PbGeSe2 (P4/mmm) by DFT (LDA) -> ΔH_f -0.30 eV/atom
Nb-Zn compound NbZn₂ (Fd3̄m) by DFT-PBEsol -> ΔH_f -0.19 eV/atom
Sc2InPAs2 (P-6m2) by DFT-PBEsol -> ΔH_f -0.51 eV/atom
Ti3W3Al2C4 (P3m1) by DFT-r2SCAN -> ΔH_f -0.49 eV/atom